Computed values

When stepped Rh(211) with an adsorbed layer of atomic N (θ_N = 9.9 atoms/nm²) is calculated with r²SCAN+rVV10 on rescaled rev-vdW-DF2 geometries (remark: the same calculation in rev-vdW-DF2 missed its lab check on pure metals; the slab may have a lower magnetic state; metastable, as a structure with two adatoms bonded lies lower), the mean adsorption energy per N atom (N taken from gaseous NH3 minus 3/2 H2, negative if exothermic) is 0.94 eV.
When an O atom (bonded to 1 In and 2 Ga; 3.55 Å from the defect) at an O vacancy (charge +2; the missing O was bonded to 2 In and 1 Ga; nearest metals In at 2.1 Å, In at 2.7 Å, Ga at 3.0 Å, Ga at 3.0 Å and Ga at 3.2 Å) in amorphous indium-gallium oxide (1:1 In:Ga) is calculated with LAK on r²SCAN geometries (remark: such values missed their lab check; a learned potential made the glass; includes a lasting rearrangement of the glass), the quadrupole coupling C_Q of ¹⁷O is 4.92 MHz.
When gaseous AlMe2(CH2Ph) (name: (benzyl)dimethylaluminium) is calculated with CCSD(T)//ωB97X-D3(BJ), the vertical ionization energy is 8.21 eV and the adiabatic ionization energy is 7.65 eV.
We ran HSE06 on an N vacancy with added O near the interface of Si3N4 on the polar faces of Al0.25Ga0.75N (1.4 Å into the Al0.25Ga0.75N from interface 1, the metal face, (0001), of Al0.25Ga0.75N against Si3N4) (remark: one site in one model; not checked against measurements) and found that its passivation reaction energy (negative if exothermic) exchanging atoms with O2 molecules (Fermi level at mid-gap of Al0.25Ga0.75N) is -5.05 eV and its passivation reaction energy (negative if exothermic) from H2O, releasing H2 (Fermi level at mid-gap of Al0.25Ga0.75N) is -2.44 eV.